Calculated properties

When gaseous InCl(OMe) (name: chloro(methoxo)indium) is calculated with binary-encounter-Bethe (BEB) theory on Hartree-Fock orbitals with an ωB97M-V threshold (remark: not checked against measurements), the Maxwellian electron-impact ionization rate coefficient at Te = 2 eV is 2.9e-16 m³/s, the Maxwellian electron-impact ionization rate coefficient at Te = 3 eV is 2.3e-15 m³/s, the Maxwellian electron-impact ionization rate coefficient at Te = 5 eV is 1.5e-14 m³/s and the Maxwellian electron-impact ionization rate coefficient at Te = 10 eV is 7.6e-14 m³/s.
We ran binary-encounter-Bethe (BEB) theory on Hartree-Fock orbitals with an ωB97M-V threshold on gaseous TeHI (name: hydridoiodotellurium) (remark: not checked against measurements) and found that its Maxwellian electron-impact ionization rate coefficient at Te = 2 eV is 7.8e-16 m³/s, its Maxwellian electron-impact ionization rate coefficient at Te = 3 eV is 5e-15 m³/s, its Maxwellian electron-impact ionization rate coefficient at Te = 5 eV is 2.6e-14 m³/s and its Maxwellian electron-impact ionization rate coefficient at Te = 10 eV is 1e-13 m³/s.
When gaseous PCl2(NEt2) (name: dichloro(diethylamino)phosphine) is calculated with binary-encounter-Bethe (BEB) theory on Hartree-Fock orbitals with an ωB97M-V threshold (remark: not checked against measurements), the Maxwellian electron-impact ionization rate coefficient at Te = 2 eV is 4.6e-16 m³/s, the Maxwellian electron-impact ionization rate coefficient at Te = 3 eV is 3.8e-15 m³/s, the Maxwellian electron-impact ionization rate coefficient at Te = 5 eV is 2.6e-14 m³/s and the Maxwellian electron-impact ionization rate coefficient at Te = 10 eV is 1.4e-13 m³/s.
We ran binary-encounter-Bethe (BEB) theory on Hartree-Fock orbitals with an ωB97M-V threshold on gaseous RhCp(C2Me2) (name: (2-butyne)(cyclopentadienyl)rhodium) (remark: not checked against measurements; Hartree-Fock's electronic state may differ from DFT's) and found that its Maxwellian electron-impact ionization rate coefficient at Te = 2 eV is 1.1e-15 m³/s, its Maxwellian electron-impact ionization rate coefficient at Te = 3 eV is 7.2e-15 m³/s, its Maxwellian electron-impact ionization rate coefficient at Te = 5 eV is 3.9e-14 m³/s and its Maxwellian electron-impact ionization rate coefficient at Te = 10 eV is 1.9e-13 m³/s.
We ran binary-encounter-Bethe (BEB) theory on Hartree-Fock orbitals with an ωB97M-V threshold on gaseous SnH3Ph (name: trihydrido(phenyl)tin) (remark: not checked against measurements) and found that its Maxwellian electron-impact ionization rate coefficient at Te = 2 eV is 6.1e-16 m³/s, its Maxwellian electron-impact ionization rate coefficient at Te = 3 eV is 4.5e-15 m³/s, its Maxwellian electron-impact ionization rate coefficient at Te = 5 eV is 2.7e-14 m³/s and its Maxwellian electron-impact ionization rate coefficient at Te = 10 eV is 1.3e-13 m³/s.
When gaseous Rh(hfac) (name: (hexafluoroacetylacetonato)rhodium) is calculated with binary-encounter-Bethe (BEB) theory on Hartree-Fock orbitals with an ωB97M-V threshold (remark: not checked against measurements; Hartree-Fock's electronic state may differ from DFT's; a ground state's spin is unsure), the Maxwellian electron-impact ionization rate coefficient at Te = 2 eV is 2.8e-16 m³/s, the Maxwellian electron-impact ionization rate coefficient at Te = 3 eV is 2.3e-15 m³/s, the Maxwellian electron-impact ionization rate coefficient at Te = 5 eV is 1.6e-14 m³/s and the Maxwellian electron-impact ionization rate coefficient at Te = 10 eV is 1e-13 m³/s.
We ran binary-encounter-Bethe (BEB) theory on Hartree-Fock orbitals with an ωB97M-V threshold on gaseous MoSF3 (name: trifluorosulfidomolybdenum) (remark: not checked against measurements; Hartree-Fock's electronic state may differ from DFT's) and found that its Maxwellian electron-impact ionization rate coefficient at Te = 2 eV is 1.3e-16 m³/s, its Maxwellian electron-impact ionization rate coefficient at Te = 3 eV is 1.1e-15 m³/s, its Maxwellian electron-impact ionization rate coefficient at Te = 5 eV is 8.1e-15 m³/s and its Maxwellian electron-impact ionization rate coefficient at Te = 10 eV is 4.9e-14 m³/s.
When gaseous MnO3Cl (name: chlorotrioxomanganese) is calculated with binary-encounter-Bethe (BEB) theory on Hartree-Fock orbitals with an ωB97M-V threshold (remark: not checked against measurements; its ionization threshold is unsure; Hartree-Fock's electronic state may differ from DFT's), the Maxwellian electron-impact ionization rate coefficient at Te = 2 eV is 7.1e-17 m³/s, the Maxwellian electron-impact ionization rate coefficient at Te = 3 eV is 8.2e-16 m³/s, the Maxwellian electron-impact ionization rate coefficient at Te = 5 eV is 7.1e-15 m³/s and the Maxwellian electron-impact ionization rate coefficient at Te = 10 eV is 4.7e-14 m³/s.
We ran binary-encounter-Bethe (BEB) theory on Hartree-Fock orbitals with an ωB97M-V threshold on gaseous SnBr2 (name: tin dibromide) (remark: not checked against measurements) and found that its Maxwellian electron-impact ionization rate coefficient at Te = 2 eV is 4.8e-16 m³/s, its Maxwellian electron-impact ionization rate coefficient at Te = 3 eV is 3.8e-15 m³/s, its Maxwellian electron-impact ionization rate coefficient at Te = 5 eV is 2.3e-14 m³/s and its Maxwellian electron-impact ionization rate coefficient at Te = 10 eV is 1e-13 m³/s.
We ran binary-encounter-Bethe (BEB) theory on Hartree-Fock orbitals with an ωB97M-V threshold on gaseous Mg(OH)2 (name: dihydroxomagnesium) (remark: not checked against measurements) and found that its Maxwellian electron-impact ionization rate coefficient at Te = 2 eV is 1.4e-16 m³/s, its Maxwellian electron-impact ionization rate coefficient at Te = 3 eV is 1.3e-15 m³/s, its Maxwellian electron-impact ionization rate coefficient at Te = 5 eV is 8.4e-15 m³/s and its Maxwellian electron-impact ionization rate coefficient at Te = 10 eV is 4.4e-14 m³/s.
We ran binary-encounter-Bethe (BEB) theory on Hartree-Fock orbitals with an ωB97M-V threshold on gaseous In(SH)3 (name: tris(sulfanyl)indium) (remark: not checked against measurements) and found that its Maxwellian electron-impact ionization rate coefficient at Te = 2 eV is 5.6e-16 m³/s, its Maxwellian electron-impact ionization rate coefficient at Te = 3 eV is 4.4e-15 m³/s, its Maxwellian electron-impact ionization rate coefficient at Te = 5 eV is 2.6e-14 m³/s and its Maxwellian electron-impact ionization rate coefficient at Te = 10 eV is 1.2e-13 m³/s.
We ran binary-encounter-Bethe (BEB) theory on Hartree-Fock orbitals with an ωB97M-V threshold on gaseous PEt2 (name: diethylphosphorus) (remark: not checked against measurements) and found that its Maxwellian electron-impact ionization rate coefficient at Te = 2 eV is 6e-16 m³/s, its Maxwellian electron-impact ionization rate coefficient at Te = 3 eV is 3.9e-15 m³/s, its Maxwellian electron-impact ionization rate coefficient at Te = 5 eV is 2.2e-14 m³/s and its Maxwellian electron-impact ionization rate coefficient at Te = 10 eV is 1.1e-13 m³/s.